{"formula": "Ba₅Sr₄", "sg": "I4/mmm", "xc": "HISS", "electronic density of states near the Fermi level (within about 0.2 eV) [states/eV per atom]": 1.177}
{"formula": "Pd₃AuZn₄", "sg": "P4/mmm", "case": "(110) face, 4.1 Å film", "xc": "HSE06", "remark": "doubtful", "electronic density of states near the Fermi level (within about 0.2 eV) [states/eV per atom]": 0.245}
{"formula": "Ga₅Al₇", "sg": "C2/m", "case": "(100) face, 19.7 Å film", "xc": "HSE03", "remark": "doubtful", "electronic density of states near the Fermi level (within about 0.2 eV) [states/eV per atom]": 0.351}
{"formula": "VMnGa", "sg": "I4mm", "xc": "PBEsol", "electronic density of states near the Fermi level (within about 0.2 eV) [states/eV per atom]": 1.046, "Fermi-surface average of v_F [10⁵ m/s]": 2.089, "polycrystalline shear modulus in the Voigt-Reuss-Hill approximation [GPa]": 93.41, "Hill Young's modulus E_H [GPa]": 242.5, "stiffness matrix element C11 [GPa]": 317.4, "stiffness matrix element C12 [GPa]": 154.9}
{"formula": "BaRhCu₂", "sg": "R3m", "case": "(112̄0) face, 8.6 Å film", "xc": "r²SCAN", "electronic density of states near the Fermi level (within about 0.2 eV) [states/eV per atom]": 0.504}
{"formula": "MgY₃Ir₂", "sg": "P4/mmm", "xc": "PBEsol", "electronic density of states near the Fermi level (within about 0.2 eV) [states/eV per atom]": 0.583}
{"formula": "BaCaZn", "sg": "P4/mmm", "case": "(110) surface, 5.5 Å film", "xc": "PBEsol", "remark": "doubtful", "electronic density of states near the Fermi level (within about 0.2 eV) [states/eV per atom]": 1.117}
{"formula": "Ni7GaAs2", "sg": "I4/mmm", "xc": "r²SCAN", "electronic density of states near the Fermi level (within about 0.2 eV) [states/eV per atom]": 0.444}
{"formula": "Mg2Rh", "sg": "P-62m", "case": "(10-10) surface, 19.4 Å film", "xc": "PBEsol", "electronic density of states near the Fermi level (within about 0.2 eV) [states/eV per atom]": 0.359}
{"formula": "Hf₃Rh₂PdAl₃", "sg": "P6̄2m", "xc": "HSE06", "electronic density of states near the Fermi level (within about 0.2 eV) [states/eV per atom]": 0.358}
{"formula": "ordered InP₀.₅Sb₀.₅", "sg": "P2₁/m", "xc": "PBEsol", "electronic density of states near the Fermi level (within about 0.2 eV) [states/eV per atom]": 0.372}
{"formula": "FeNi₅Ga₂", "sg": "I4/mmm", "case": "(100) face, 5.5 Å film", "xc": "r²SCAN", "electronic density of states near the Fermi level (within about 0.2 eV) [states/eV per atom]": 0.679, "spin polarization around the Fermi energy [%]": -52.07, "largest atomic spin magnetic moment [Bohr magnetons]": 3.356}
{"formula": "CrRu₂", "sg": "Pnma", "case": "(100) face, 7.7 Å film", "xc": "r²SCAN+rVV10", "electronic density of states near the Fermi level (within about 0.2 eV) [states/eV per atom]": 1.076}
{"formula": "Ta5Cu", "sg": "C2/m", "case": "(110) surface, 12.8 Å film", "xc": "HSE06", "electronic density of states near the Fermi level (within about 0.2 eV) [states/eV per atom]": 0.712}
{"formula": "Ta3W4Mo", "sg": "P4/mmm", "xc": "optPBE-vdW", "electronic density of states near the Fermi level (within about 0.2 eV) [states/eV per atom]": 0.479}
{"formula": "RhAuGa₃", "sg": "C2/m", "xc": "r²SCAN+D3(BJ)", "electronic density of states near the Fermi level (within about 0.2 eV) [states/eV per atom]": 0.330}
{"formula": "MnAg₃Se₄", "sg": "I4̄2m", "xc": "r²SCAN", "electronic density of states near the Fermi level (within about 0.2 eV) [states/eV per atom]": 0.573, "spin polarization around the Fermi energy [%]": 53.07, "largest atomic spin magnetic moment [Bohr magnetons]": 3.431}
{"formula": "Mo₆Cr₇", "sg": "R3̄m", "case": "(101̄1) face, 12.3 Å film", "xc": "LDA", "electronic density of states near the Fermi level (within about 0.2 eV) [states/eV per atom]": 1.122}
{"formula": "LaCuGa", "sg": "P-62m", "case": "(10-10) surface, 18.2 Å film", "xc": "BEEF-vdW", "electronic density of states near the Fermi level (within about 0.2 eV) [states/eV per atom]": 0.735}
{"formula": "NbWB", "sg": "Cmcm", "case": "(100) surface, 8.1 Å film", "xc": "r²SCAN", "electronic density of states near the Fermi level (within about 0.2 eV) [states/eV per atom]": 0.700}
{"formula": "L12 MnPd₃", "sg": "Pm3̄m", "case": "(111) face, 8.9 Å film", "xc": "HSE06", "remark": "doubtful", "electronic density of states near the Fermi level (within about 0.2 eV) [states/eV per atom]": 0.477, "spin polarization around the Fermi energy [%]": -41.08}
{"formula": "MnAu3", "sg": "I4/mmm", "case": "(100) surface, 4.0 Å film", "xc": "LDA", "electronic density of states near the Fermi level (within about 0.2 eV) [states/eV per atom]": 0.459, "spin polarization around the Fermi energy [%]": -30.06, "largest atomic spin magnetic moment [Bohr magnetons]": 4.269}
{"formula": "YCuBC", "sg": "P4/nmm", "case": "(100) face, 5.3 Å film", "xc": "r²SCAN", "electronic density of states near the Fermi level (within about 0.2 eV) [states/eV per atom]": 0.214}
{"formula": "NiCu₅", "sg": "P3̄m1", "xc": "mBEEF", "electronic density of states near the Fermi level (within about 0.2 eV) [states/eV per atom]": 0.406, "spin polarization around the Fermi energy [%]": -21.35, "largest atomic spin magnetic moment [Bohr magnetons]": 0.453}
{"formula": "Hf₂Co₂In", "sg": "P4/mbm", "case": "(100) face, 10.6 Å film", "xc": "PBEsol", "electronic density of states near the Fermi level (within about 0.2 eV) [states/eV per atom]": 0.680}
{"formula": "Mg₃Ag₂Ga₉", "sg": "C2/m", "case": "(010) face, 9.6 Å film", "xc": "r²SCAN", "remark": "doubtful", "electronic density of states near the Fermi level (within about 0.2 eV) [states/eV per atom]": 0.375}
{"formula": "MgSc₅Ir₄", "sg": "P4/mmm", "case": "(110) face, 8.9 Å film", "xc": "PBEsol", "electronic density of states near the Fermi level (within about 0.2 eV) [states/eV per atom]": 0.726}
{"formula": "YbCuSb₂", "sg": "P4/nmm", "case": "(100) face, 12.9 Å film", "xc": "PBEsol", "electronic density of states near the Fermi level (within about 0.2 eV) [states/eV per atom]": 1.125}
{"formula": "TiMo₃Ga₂C₂", "sg": "P3m1", "case": "(112̄0) face, 6.1 Å film", "xc": "PBEsol", "electronic density of states near the Fermi level (within about 0.2 eV) [states/eV per atom]": 0.788}
{"formula": "La₂AgCu", "sg": "Pmn2₁", "case": "(010) face, 15.0 Å film", "xc": "PBEsol", "electronic density of states near the Fermi level (within about 0.2 eV) [states/eV per atom]": 0.940}
{"formula": "Zr₆GaBi₂", "sg": "P6̄2m", "case": "(101̄0) face, 19.9 Å film", "xc": "LDA", "electronic density of states near the Fermi level (within about 0.2 eV) [states/eV per atom]": 0.763}
{"formula": "Ni2CuAl", "sg": "I-4m2", "case": "(100) surface, 5.3 Å film", "xc": "PBEsol", "electronic density of states near the Fermi level (within about 0.2 eV) [states/eV per atom]": 0.784}